- copper aluminum tin selenide (CuAlSnSe4) (No. 82), (1 0 3)-oriented surface: r2SCAN+rVV10 (remark: may be polar) surface energy 0.67 J/m2
- potassium indium antimonide (K3InSb2) (No. 72), (1 2 1)-oriented surface: r2SCAN+rVV10 surface energy 0.32 J/m2